{"formula": "Sr3CaSO3", "sg": "Amm2", "xc": "MS-PBEl", "remark": "doubtful: the cell and its end members may not have kept one structure", "energy of mixing from Sr3CaO4 and Sr3CaS4 in the Cmmm structure [meV/atom]": 117.0}